Br₂ILu [Cmcm]; DFT (PBEsol); crystal density 6.268 g/cm^3; average distance from each atom to its closest neighbor 2.881 angstrom; cell parameter a 3.871 angstrom; b-axis length 14.00 angstrom; lattice parameter c 9.030 angstrom; mean Lu-site bond distance (CN = 9) 3.049 angstrom
Cd3STe2 [P63mc]; r2SCAN meta-GGA; crystal density 5.436 g/cm^3; average distance from each atom to its closest neighbor 2.690 angstrom; cell parameter a 4.477 angstrom; lattice parameter c 21.98 angstrom; mean Cd-site bond distance (CN = 4) 2.749 angstrom
InMgY₂ [Fm3̄m]; r2SCAN meta-GGA; crystal density 4.955 g/cm^3; average distance from each atom to its closest neighbor 3.255 angstrom; cell parameter a 7.517 angstrom; mean Y-site bond distance (CN = 8) 3.255 angstrom
Cu5InP [P4/mmm]; r2SCAN meta-GGA; crystal density 8.044 g/cm^3; average distance from each atom to its closest neighbor 2.440 angstrom; cell parameter a 3.896 angstrom; lattice parameter c 6.306 angstrom; average distance from the Cu site to its first coordination shell 2.563 angstrom
MgNSY [R3̄m]; r²SCAN+D3(BJ); crystal density 3.674 g/cm^3; average distance from each atom to its closest neighbor 2.360 angstrom; cell parameter a 3.731 angstrom; lattice parameter c 35.83 angstrom; mean Mg-site bond distance (CN = 4) 2.204 angstrom
Be2Zn5S4Se3 [R3m]; r2SCAN meta-GGA; crystal density 4.341 g/cm^3; average distance from each atom to its closest neighbor 2.272 angstrom; cell parameter a 3.790 angstrom; lattice parameter c 65.49 angstrom; mean Be-site bond distance (CN = 4) 2.242 angstrom
TiV₃ [P4/mmm]; r2SCAN meta-GGA; crystal density 5.878 g/cm^3; average distance from each atom to its closest neighbor 2.641 angstrom; cell parameter a 4.315 angstrom; lattice parameter c 3.045 angstrom; mean V-site bond distance (CN = 8) 2.641 angstrom
SnGe2SiO8 [P-4]; DFT (PBEsol); crystal density 3.438 g/cm^3; average distance from each atom to its closest neighbor 1.719 angstrom; cell parameter a 5.070 angstrom; lattice parameter c 7.893 angstrom; mean O-site bond distance (CN = 2) 1.771 angstrom
Cr₃FeV₄ [C2]; r2SCAN meta-GGA; crystal density 7.201 g/cm^3; average distance from each atom to its closest neighbor 2.468 angstrom; cell parameter a 4.958 angstrom; b-axis length 8.266 angstrom; lattice parameter c 4.945 angstrom; ∠(a, c) of the conventional cell 108.9 deg
infinite-layer CuO₂Sr; r2SCAN meta-GGA; crystal density 5.780 g/cm^3; average distance from each atom to its closest neighbor 2.116 angstrom; cell parameter a 3.906 angstrom; lattice parameter c 3.449 angstrom; mean Sr-site bond distance (CN = 8) 2.605 angstrom; vs experiment: a = 3.93, c = 3.43 Å (tetragonal); CuO2Sr (Cmcm): density = 5.32 g/cm³ (single crystal, X-ray density)
HfZrVN3 [P63mc]; r2SCAN meta-GGA; crystal density 9.333 g/cm^3; average distance from each atom to its closest neighbor 2.178 angstrom; cell parameter a 3.042 angstrom; lattice parameter c 16.11 angstrom; mean V-site bond distance (CN = 6) 2.141 angstrom
BrHITl [Ima2]; r2SCAN meta-GGA; crystal density 5.445 g/cm^3; average distance from each atom to its closest neighbor 2.183 angstrom; cell parameter a 8.191 angstrom; b-axis length 7.813 angstrom; lattice parameter c 7.857 angstrom; mean Br NN distance 1.574 angstrom
CaY4 [I4/m]; r2SCAN meta-GGA; crystal density 3.795 g/cm^3; average distance from each atom to its closest neighbor 3.520 angstrom; cell parameter a 8.122 angstrom; lattice parameter c 5.249 angstrom; mean Ca-site bond distance (CN = 12) 3.682 angstrom
AlGaP₂ [Pmn2₁]; r2SCAN meta-GGA; crystal density 3.231 g/cm^3; average distance from each atom to its closest neighbor 2.363 angstrom; cell parameter a 3.853 angstrom; b-axis length 6.671 angstrom; lattice parameter c 6.344 angstrom; mean Ga-site bond distance (CN = 4) 2.366 angstrom
CaGeLa₂N [P4/mmm]; r2SCAN meta-GGA; crystal density 5.530 g/cm^3; average distance from each atom to its closest neighbor 2.663 angstrom; cell parameter a 5.025 angstrom; lattice parameter c 4.811 angstrom; mean Ge-site bond distance (CN = 12) 3.503 angstrom
CsCl-type CoSi [Pm-3m], -1.5% biaxial strain in the (001) plane; r2SCAN meta-GGA; crystal density 6.937 g/cm^3; average distance from each atom to its closest neighbor 2.383 angstrom; minimum first-shell coordination distance d_min of Co 2.383 angstrom; longest Co bond length in the first coordination shell 2.383 angstrom; vs experiment: unstrained CoSi (cubic, P213): density = 6.6 g/cm³
Ag₂SrY [P4/mmm]; r2SCAN meta-GGA; crystal density 6.128 g/cm^3; average distance from each atom to its closest neighbor 3.175 angstrom; cell parameter a 3.739 angstrom; lattice parameter c 7.601 angstrom; mean Y-site bond distance (CN = 8) 3.083 angstrom
Li₇Ni [Fm3̄m]; r2SCAN meta-GGA; crystal density 1.367 g/cm^3; average distance from each atom to its closest neighbor 2.846 angstrom; cell parameter a 8.049 angstrom; mean Li-site bond distance (CN = 12) 2.846 angstrom
As₃B₄N [Amm2]; r2SCAN meta-GGA; crystal density 4.996 g/cm^3; average distance from each atom to its closest neighbor 1.841 angstrom; cell parameter a 3.228 angstrom; b-axis length 6.401 angstrom; lattice parameter c 9.074 angstrom; average distance from the B site to its first coordination shell 1.873 angstrom
Al₄As₃P [Amm2]; r2SCAN meta-GGA; crystal density 3.389 g/cm^3; average distance from each atom to its closest neighbor 2.418 angstrom; cell parameter a 3.981 angstrom; b-axis length 7.959 angstrom; lattice parameter c 11.25 angstrom; mean Al-site bond distance (CN = 4) 2.437 angstrom
Mg2SnGeP4 [I-4]; r2SCAN meta-GGA; crystal density 3.221 g/cm^3; average distance from each atom to its closest neighbor 2.409 angstrom; cell parameter a 5.819 angstrom; lattice parameter c 11.08 angstrom; average bond length from Ge to its 4 closest atoms 2.334 angstrom; average bond length from Sn to its 4 closest atoms 2.515 angstrom
AgBC4P3N [R3m]; r2SCAN meta-GGA; crystal density 1.833 g/cm^3; average distance from each atom to its closest neighbor 1.532 angstrom; cell parameter a 9.143 angstrom; mean N NN distance 1.152 angstrom; mean P NN distance 1.543 angstrom
As₄GaNSb₄ [I4̄]; r2SCAN meta-GGA; crystal density 5.842 g/cm^3; average distance from each atom to its closest neighbor 2.349 angstrom; cell parameter a 8.242 angstrom; lattice parameter c 7.285 angstrom; average distance from the Sb site to its first coordination shell 2.247 angstrom
ScBN2 [R3m]; r2SCAN meta-GGA; crystal density 3.506 g/cm^3; average distance from each atom to its closest neighbor 1.723 angstrom; cell parameter a 3.000 angstrom; lattice parameter c 30.54 angstrom; mean B-site bond distance (CN = 4) 1.734 angstrom